We ran DFT-PBEsol on the (001) cotunnite-type BaH2 surface (slab thickness = 3.9 Å) and found that its geometric slab thickness excluding atomic radii is 2.322 angstrom and its minimum interatomic distance is 2.560 angstrom.
When the (11-20) surface of Si2CGe (R3m) (6.7 Å film) is calculated with DFT-PBEsol, the geometric slab thickness excluding atomic radii is 6.704 angstrom and the minimum interatomic distance is 1.829 angstrom.
When the (10-10) Ca2NH surface (No. 164) (slab thickness = 15.0 Å) is calculated with DFT-PBEsol, the geometric slab thickness excluding atomic radii is 13.43 angstrom and the minimum interatomic distance is 2.246 angstrom.
When the (100) surface of KAlF4 (I-4m2) (11.0 Å film) is calculated with DFT-PBE, the geometric slab thickness excluding atomic radii is 10.30 angstrom.
We ran DFT-PBEsol on the (0001) trigonal Te surface (No. 152) (slab thickness = 7.9 Å) and found that its geometric slab thickness excluding atomic radii is 5.586 angstrom.
We ran DFT-PBE on the (11-20) Ni2H surface (No. 166) (slab thickness = 3.8 Å) and found that its geometric slab thickness excluding atomic radii is 2.538 angstrom and its minimum interatomic distance is 1.774 angstrom.
We ran DFT (LDA) on the (100) surface of CuH2 (P42/mnm) (8.3 Å film) and found that its geometric slab thickness excluding atomic radii is 8.122 angstrom and its minimum interatomic distance is 1.623 angstrom.
We ran DFT-PBEsol on the (10-10) Sr2MgH6 surface (No. 164) (slab thickness = 9.4 Å) and found that its geometric slab thickness excluding atomic radii is 8.062 angstrom and its minimum interatomic distance is 1.883 angstrom.
When the (110) B2 RbCl surface (slab thickness = 11.0 Å) is calculated with DFT-PBEsol, the geometric slab thickness excluding atomic radii is 8.209 angstrom and the minimum interatomic distance is 3.317 angstrom.
We ran DFT-r2SCAN on the (100) HInO2 surface (No. 31) (slab thickness = 8.3 Å) and found that its geometric slab thickness excluding atomic radii is 6.905 angstrom and its minimum interatomic distance is 1.016 angstrom.
When the (11-20) ordered LiTa0.5Nb0.5O3 surface (No. 148) (slab thickness = 5.2 Å) is calculated with DFT-PBE, the geometric slab thickness excluding atomic radii is 4.782 angstrom and the minimum interatomic distance is 1.782 angstrom.
We ran DFT-PBE on the (100) surface of CuAlH4 (Cmmm) (8.8 Å film) and found that its geometric slab thickness excluding atomic radii is 8.311 angstrom and its minimum interatomic distance is 1.676 angstrom.